Simulation summary

gas-phase dissociation Ge(hmds)2 → Ge(hmds) + hmds, hmds: bis(trimethylsilyl)amido; ωB97M-V//ωB97X-D3(BJ) (remark: not checked against measurements); dissociation energy at 0 K 3.60 eV
HfSSe (Se-Hf-S from the top) on HfS₂ in the AbC BcA stacking, stacking listed bottom to top, anions in uppercase, layers strained to a common in-plane lattice constant; HSE06-D3(BJ) on r2SCAN+rVV10 geometries (remark: not checked against measurements; sensitive to the layer spacing, which this method didn't relax); E_rel (reference: AbC AbC stacking) 29.83 meV per unit cell